r²SCAN+D3(BJ) predicts that InSnTe (R3̄m, #166) has an atomic volume of 36.0 Å³ per atom.

DFT (r2SCAN) predicts that Cs₆AgAuO₂ (P6̄m2, #187) has an atomic volume of 39.2 Å³ per atom.

DFT-PBEsol predicts that KAuC2 (P42/mmc) has an atomic volume of 24.4 Å³ per atom.

DFT-PBEsol gives ZrCoCuSi₂ (F222, #22) an atomic volume of 13.6 Å³ per atom.

DFT (r2SCAN) predicts that MgZrNi2Bi2 (I-42d) has an atomic volume of 20.0 Å³ per atom.

PET-OMAD-S (machine-learned potential) predicts that WGe2 (Cmcm) has an atomic volume of 15.1 Å³ per atom.

DFT-PBEsol predicts that TiMoN (P4/nmm, #129) has an atomic volume of 11.6 Å³ per atom.

DFT (r2SCAN) predicts that Ir₂CuO₆ (P4₂/mnm, #136) has an atomic volume of 10.3 Å³ per atom.